Task: estimate the HSE06 hybrid DFT result for the (Sr$_{Hf}$ + Ta$_{Hf}$) complex in HfO$_{2}$ (Pca2$_{1}$) (most stable geometry for each charge state) (remark: not checked against measurements).
Answer: P$_{min}$ (q = -1, E$_{F}$ at VBM), lowest principal value of the elastic dipole tensor P$_{ij}$ (P > 0 for expansion) 11.7 eV, middle of the three eigenvalues of the elastic dipole P, charge state q = -1, Fermi level pinned at the VBM, P > 0 for expansion 13.2 eV and largest principal value of the elastic dipole tensor in charge state -1 with the Fermi level at the VBM (positive for lattice expansion) 21.4 eV

Q: What does DD-r2SCAN give for the (Ca$_{Ga}$ + H$_{i}$) complex in monoclinic Ga$_{2}$O$_{3}$ (most stable geometry for each charge state) (remark: not checked against measurements)?
A: The algebraically smallest eigenvalue of P$_{ij}$, the elastic dipole tensor, in the 0 charge state (positive if the crystal expands) is 10.6 eV, the intermediate principal elastic dipole component, charge 0 (sign convention: positive = expansive) is 18.2 eV and the P$_{1}$ in the 0 charge state (elastic dipole principal values ordered P$_{1}$ ≥ P$_{2}$ ≥ P$_{3}$, positive for dilatation of the crystal) is 18.9 eV.

Q: What does r2SCAN meta-GGA give for the (Al$_{Ga}$ + N$_{i}$) complex in wurtzite GaN (P6$_{3}$mc) (most stable geometry for each charge state) (remark: not checked against measurements)?
A: The P$_{min}$ (q = +1, E$_{F}$ at VBM), lowest principal value of the elastic dipole tensor P$_{ij}$ (P > 0 for expansion) is 9.6 eV, the middle of the three eigenvalues of the elastic dipole P, charge state q = +1, Fermi level pinned at the VBM, P > 0 for expansion is 11.7 eV and the largest principal value of the elastic dipole tensor in charge state +1 with the Fermi level at the VBM (positive for lattice expansion) is 19.5 eV.

Task: estimate the r2SCAN meta-GGA result for interstitial Hf in alpha-Al2O3 (R-3c) (in the lowest form on its migration path) (remark: not checked against measurements).
Answer: P$_{min}$ (q = +2, E$_{F}$ at VBM), lowest principal value of the elastic dipole tensor P$_{ij}$ (P > 0 for expansion) 36.2 eV, middle of the three eigenvalues of the elastic dipole P, charge state q = +2, Fermi level pinned at the VBM, P > 0 for expansion 36.2 eV and largest principal value of the elastic dipole tensor in charge state +2 with the Fermi level at the VBM (positive for lattice expansion) 62.2 eV

Task: estimate the DFT (PBEsol) result for Pt$_{i}$ in zincblende ZnS (F$\bar{4}$3m) (in the lowest-energy configuration along its migration path) (remark: not checked against measurements).
Answer: algebraically smallest eigenvalue of P$_{ij}$, the elastic dipole tensor, in the 0 charge state (positive if the crystal expands) 8.4 eV, intermediate principal elastic dipole component, charge 0 (sign convention: positive = expansive) 9.2 eV and P$_{1}$ in the 0 charge state (elastic dipole principal values ordered P$_{1}$ ≥ P$_{2}$ ≥ P$_{3}$, positive for dilatation of the crystal) 13.9 eV

Q: What does r2SCAN meta-GGA give for the (Mg$_{In}$ + Se$_{P}$) complex in zincblende InP (F$\bar{4}$3m) (most stable geometry for each charge state)?
A: The algebraically smallest eigenvalue of P$_{ij}$, the elastic dipole tensor, in the 0 charge state (positive if the crystal expands) is 1.1 eV, the intermediate principal elastic dipole component, charge 0 (sign convention: positive = expansive) is 1.7 eV and the P$_{1}$ in the 0 charge state (elastic dipole principal values ordered P$_{1}$ ≥ P$_{2}$ ≥ P$_{3}$, positive for dilatation of the crystal) is 1.7 eV.

Q: What does DD-r2SCAN give for W on In's site next to Zn on In's site in bixbyite In2O3 (Ia-3) (in its lowest form at each charge) (remark: not checked against measurements)?
A: The P$_{min}$ (q = +2, E$_{F}$ at VBM), lowest principal value of the elastic dipole tensor P$_{ij}$ (P > 0 for expansion) is -6.9 eV, the middle of the three eigenvalues of the elastic dipole P, charge state q = +2, Fermi level pinned at the VBM, P > 0 for expansion is -4.6 eV and the largest principal value of the elastic dipole tensor in charge state +2 with the Fermi level at the VBM (positive for lattice expansion) is -2.4 eV.

Task: estimate the r2SCAN meta-GGA result for Os$_{Ge}$ in rutile GeO$_{2}$ (P4$_{2}$/mnm) (most stable geometry for each charge state) (remark: the supercell may bias an open shell's anisotropy; not checked against measurements).
Answer: algebraically smallest eigenvalue of P$_{ij}$, the elastic dipole tensor, in the 0 charge state (positive if the crystal expands) 4.6 eV, intermediate principal elastic dipole component, charge 0 (sign convention: positive = expansive) 8.8 eV and P$_{1}$ in the 0 charge state (elastic dipole principal values ordered P$_{1}$ ≥ P$_{2}$ ≥ P$_{3}$, positive for dilatation of the crystal) 15.6 eV

Q: What does DD-r2SCAN give for the (Si$_{Zn}$ + Sn$_{Zn}$) complex in B4 ZnO (most stable geometry for each charge state) (remark: not checked against measurements)?
A: The P$_{min}$ (q = +2, E$_{F}$ at VBM), lowest principal value of the elastic dipole tensor P$_{ij}$ (P > 0 for expansion) is 7.1 eV, the middle of the three eigenvalues of the elastic dipole P, charge state q = +2, Fermi level pinned at the VBM, P > 0 for expansion is 7.4 eV and the largest principal value of the elastic dipole tensor in charge state +2 with the Fermi level at the VBM (positive for lattice expansion) is 15.2 eV.

Task: estimate the r2SCAN meta-GGA result for interstitial Au in HfSiO4 (I41/amd) (in the lowest form on its migration path) (remark: not checked against measurements).
Answer: P$_{min}$ (q = +1, E$_{F}$ at VBM), lowest principal value of the elastic dipole tensor P$_{ij}$ (P > 0 for expansion) 13.3 eV, middle of the three eigenvalues of the elastic dipole P, charge state q = +1, Fermi level pinned at the VBM, P > 0 for expansion 20.5 eV and largest principal value of the elastic dipole tensor in charge state +1 with the Fermi level at the VBM (positive for lattice expansion) 25.5 eV

Q: What does RPBE give for Ru on Nb's site next to a vacancy of Nb in Nb (Im-3m) (in the lowest form on its migration path) (remark: the same calculation in PBEsol missed its lab check)?
A: The P$_{min}$, lowest principal value of the elastic dipole tensor P$_{ij}$ (P > 0 for expansion) is -13.8 eV, the intermediate principal elastic dipole component (sign convention: positive = expansive) is -13.8 eV and the largest eigenvalue of the defect force-dipole tensor (positive when the defect expands the lattice) is -12.9 eV.

Q: What does DD-r2SCAN give for N on O's site next to a vacancy of O in Si2N2O (Cmc21) (in its lowest form at each charge) (remark: the supercell may bias an open shell's anisotropy; not checked against measurements)?
A: The algebraically smallest eigenvalue of P$_{ij}$, the elastic dipole tensor, in the 0 charge state (positive if the crystal expands) is -14.3 eV, the intermediate principal elastic dipole component, charge 0 (sign convention: positive = expansive) is -3.8 eV and the P$_{1}$ in the 0 charge state (elastic dipole principal values ordered P$_{1}$ ≥ P$_{2}$ ≥ P$_{3}$, positive for dilatation of the crystal) is -0.8 eV.

Task: estimate the HSE06 hybrid DFT result for the (Mg$_{Ga}$ + H$_{i}$) complex in ZB GaAs (most stable geometry for each charge state).
Answer: algebraically smallest eigenvalue of P$_{ij}$, the elastic dipole tensor, in the 0 charge state (positive if the crystal expands) 6.3 eV, intermediate principal elastic dipole component, charge 0 (sign convention: positive = expansive) 7.9 eV and P$_{1}$ in the 0 charge state (elastic dipole principal values ordered P$_{1}$ ≥ P$_{2}$ ≥ P$_{3}$, positive for dilatation of the crystal) 8.0 eV

Q: What does DD-r2SCAN give for Al on Si's site next to a vacancy of Si in diamond cubic Si (Fd-3m) (in its lowest form at each charge) (remark: the spin is unsure)?
A: The P$_{min}$ (q = -1, E$_{F}$ at VBM), lowest principal value of the elastic dipole tensor P$_{ij}$ (P > 0 for expansion) is -23.9 eV, the middle of the three eigenvalues of the elastic dipole P, charge state q = -1, Fermi level pinned at the VBM, P > 0 for expansion is -6.5 eV and the largest principal value of the elastic dipole tensor in charge state -1 with the Fermi level at the VBM (positive for lattice expansion) is -6.5 eV.

Task: estimate the HSE06 hybrid DFT result for Bi on Al's site in rhombohedral LaAlO3 (in its lowest form at each charge) (remark: rough, as the host's stress is far from linear; not checked against measurements).
Answer: algebraically smallest eigenvalue of P$_{ij}$, the elastic dipole tensor, in the 0 charge state (positive if the crystal expands) 27.1 eV, intermediate principal elastic dipole component, charge 0 (sign convention: positive = expansive) 44.3 eV and P$_{1}$ in the 0 charge state (elastic dipole principal values ordered P$_{1}$ ≥ P$_{2}$ ≥ P$_{3}$, positive for dilatation of the crystal) 44.3 eV

Task: estimate the r2SCAN meta-GGA result for Hg$_{Ge}$ in diamond-cubic Ge (most stable geometry for each charge state).
Answer: P$_{min}$ (q = -1, E$_{F}$ at VBM), lowest principal value of the elastic dipole tensor P$_{ij}$ (P > 0 for expansion) -0.3 eV, middle of the three eigenvalues of the elastic dipole P, charge state q = -1, Fermi level pinned at the VBM, P > 0 for expansion 7.2 eV and largest principal value of the elastic dipole tensor in charge state -1 with the Fermi level at the VBM (positive for lattice expansion) 7.2 eV

Q: What does DD-r2SCAN give for a defect pair of B incorporated on the C sublattice and vanadium incorporated on the Si sublattice in 4H-SiC (P6$_{3}$mc) (most stable geometry for each charge state) (remark: the pair may not be bound; not checked against measurements)?
A: The P$_{min}$ (q = -2, E$_{F}$ at VBM), lowest principal value of the elastic dipole tensor P$_{ij}$ (P > 0 for expansion) is 14.2 eV, the middle of the three eigenvalues of the elastic dipole P, charge state q = -2, Fermi level pinned at the VBM, P > 0 for expansion is 17.3 eV and the largest principal value of the elastic dipole tensor in charge state -2 with the Fermi level at the VBM (positive for lattice expansion) is 17.3 eV.

Task: estimate the r2SCAN meta-GGA result for Cl on O's site next to Ga on Zr's site in monoclinic ZrO2 (P21/c) (in its lowest form at each charge) (remark: not checked against measurements).
Answer: algebraically smallest eigenvalue of P$_{ij}$, the elastic dipole tensor, in the 0 charge state (positive if the crystal expands) -2.5 eV, intermediate principal elastic dipole component, charge 0 (sign convention: positive = expansive) 9.8 eV and P$_{1}$ in the 0 charge state (elastic dipole principal values ordered P$_{1}$ ≥ P$_{2}$ ≥ P$_{3}$, positive for dilatation of the crystal) 14.6 eV

Q: What does HSE06 hybrid DFT give for the (Ge$_{Y}$ + N$_{O}$) complex in C-type Y$_{2}$O$_{3}$ (most stable geometry for each charge state) (remark: not checked against measurements)?
A: The P$_{min}$ (q = -2, E$_{F}$ at VBM), lowest principal value of the elastic dipole tensor P$_{ij}$ (P > 0 for expansion) is 8.3 eV, the middle of the three eigenvalues of the elastic dipole P, charge state q = -2, Fermi level pinned at the VBM, P > 0 for expansion is 9.2 eV and the largest principal value of the elastic dipole tensor in charge state -2 with the Fermi level at the VBM (positive for lattice expansion) is 14.1 eV.

Task: estimate the HSE06 hybrid DFT result for the (Ge$_{Al}$ + S$_{N}$) complex in wurtzite AlN (P6$_{3}$mc) (most stable geometry for each charge state) (remark: not checked against measurements).
Answer: algebraically smallest eigenvalue of P$_{ij}$, the elastic dipole tensor, in the 0 charge state (positive if the crystal expands) 20.9 eV, intermediate principal elastic dipole component, charge 0 (sign convention: positive = expansive) 21.7 eV and P$_{1}$ in the 0 charge state (elastic dipole principal values ordered P$_{1}$ ≥ P$_{2}$ ≥ P$_{3}$, positive for dilatation of the crystal) 26.5 eV

Q: What does r2SCAN meta-GGA give for the (B$_{Si}$ + S$_{O}$) complex in alpha-quartz SiO$_{2}$ (most stable geometry for each charge state) (remark: the supercell may bias an open shell's anisotropy; not checked against measurements)?
A: The algebraically smallest eigenvalue of P$_{ij}$, the elastic dipole tensor, in the 0 charge state (positive if the crystal expands) is -2.6 eV, the intermediate principal elastic dipole component, charge 0 (sign convention: positive = expansive) is -1.0 eV and the P$_{1}$ in the 0 charge state (elastic dipole principal values ordered P$_{1}$ ≥ P$_{2}$ ≥ P$_{3}$, positive for dilatation of the crystal) is 11.7 eV.

Task: estimate the DD-r2SCAN result for Be on Al's site next to a vacancy of As in zinc-blende AlAs (F-43m) (in its lowest form at each charge) (remark: not checked against measurements).
Answer: algebraically smallest eigenvalue of P$_{ij}$, the elastic dipole tensor, in the 0 charge state (positive if the crystal expands) -13.6 eV, intermediate principal elastic dipole component, charge 0 (sign convention: positive = expansive) -13.6 eV and P$_{1}$ in the 0 charge state (elastic dipole principal values ordered P$_{1}$ ≥ P$_{2}$ ≥ P$_{3}$, positive for dilatation of the crystal) -3.7 eV

Q: What does r2SCAN meta-GGA give for Si on Ga's site next to Zn on Ga's site in CuAu-I ordered InGaAs2 (P-4m2) (an ordered alloy, in its lowest form at each charge) (remark: not checked against measurements)?
A: The algebraically smallest eigenvalue of P$_{ij}$, the elastic dipole tensor, in the 0 charge state (positive if the crystal expands) is -2.1 eV, the intermediate principal elastic dipole component, charge 0 (sign convention: positive = expansive) is -1.9 eV and the P$_{1}$ in the 0 charge state (elastic dipole principal values ordered P$_{1}$ ≥ P$_{2}$ ≥ P$_{3}$, positive for dilatation of the crystal) is -1.8 eV.

Task: estimate the DD-r2SCAN result for La on Ca's site next to a vacancy of F in CaF2 (Fm-3m) (in its lowest form at each charge) (remark: not checked against measurements).
Answer: algebraically smallest eigenvalue of P$_{ij}$, the elastic dipole tensor, in the 0 charge state (positive if the crystal expands) 7.8 eV, intermediate principal elastic dipole component, charge 0 (sign convention: positive = expansive) 7.8 eV and P$_{1}$ in the 0 charge state (elastic dipole principal values ordered P$_{1}$ ≥ P$_{2}$ ≥ P$_{3}$, positive for dilatation of the crystal) 8.7 eV

Task: estimate the HSE06 hybrid DFT result for Al on Zr's site next to Y on Hf's site in HfZrO4 (Pc) (an ordered alloy, in its lowest form at each charge) (remark: not checked against measurements).
Answer: P$_{min}$ (q = -2, E$_{F}$ at VBM), lowest principal value of the elastic dipole tensor P$_{ij}$ (P > 0 for expansion) 1.6 eV, middle of the three eigenvalues of the elastic dipole P, charge state q = -2, Fermi level pinned at the VBM, P > 0 for expansion 3.5 eV and largest principal value of the elastic dipole tensor in charge state -2 with the Fermi level at the VBM (positive for lattice expansion) 16.2 eV

Task: estimate the DD-r2SCAN result for the (Hf$_{La}$ + Hf$_{La}$) complex in hexagonal La$_{2}$O$_{3}$ (P$\bar{3}$m1) (most stable geometry for each charge state) (remark: depends on the cell's size; not checked against measurements).
Answer: P$_{min}$ (q = +2, E$_{F}$ at VBM), lowest principal value of the elastic dipole tensor P$_{ij}$ (P > 0 for expansion) -16.4 eV, middle of the three eigenvalues of the elastic dipole P, charge state q = +2, Fermi level pinned at the VBM, P > 0 for expansion -14.3 eV and largest principal value of the elastic dipole tensor in charge state +2 with the Fermi level at the VBM (positive for lattice expansion) 1.4 eV

Task: estimate the DD-r2SCAN result for the (F$_{O}$ + Zn$_{Sn}$) complex in cassiterite (SnO$_{2}$) (most stable geometry for each charge state) (remark: not checked against measurements).
Answer: P$_{min}$ (q = -1, E$_{F}$ at VBM), lowest principal value of the elastic dipole tensor P$_{ij}$ (P > 0 for expansion) -0.5 eV, middle of the three eigenvalues of the elastic dipole P, charge state q = -1, Fermi level pinned at the VBM, P > 0 for expansion 1.0 eV and largest principal value of the elastic dipole tensor in charge state -1 with the Fermi level at the VBM (positive for lattice expansion) 5.5 eV

Q: What does HSE06 hybrid DFT give for the (N$_{O}$ + H$_{i}$) complex in cubic Sc$_{2}$O$_{3}$ (most stable geometry for each charge state) (remark: the pair may not be bound; the supercell may bias an open shell's anisotropy; not checked against measurements)?
A: The P$_{min}$ (q = +3, E$_{F}$ at VBM), lowest principal value of the elastic dipole tensor P$_{ij}$ (P > 0 for expansion) is 5.7 eV, the middle of the three eigenvalues of the elastic dipole P, charge state q = +3, Fermi level pinned at the VBM, P > 0 for expansion is 11.2 eV and the largest principal value of the elastic dipole tensor in charge state +3 with the Fermi level at the VBM (positive for lattice expansion) is 17.2 eV.